Simulation summary

compound & case & method & average interatomic distance in the bonds that stretch [Å] \\
\hline
H/Si(100)-(2×1) at 1 ML coverage (one H on each dimerized Si) & band of the Si-H stretch of SiH bonded to three Si (2 modes per cell) at the reacting site before the step Si-H* + SiMe3Cl → Si-SiMe3* + HCl, 1.2 nm² per periodic cell & rev-vdW-DF2 & 1.505 \\
α-cristobalite SiO2(101) with 4.9 single silanols per nm² & band of the Si-O stretch of OH bonded to Hf and Si (mixed with the motion of the slab's own bonds; one mode per cell) at the reacting site before the step O-HfCl3* + N2H4 → O-HfCl2(NHNH2)* + HCl (earlier: HfCl4 binds at O-H and loses Cl as HCl), 1.6 nm² cell & rev-vdW-DF2 & 1.688 \\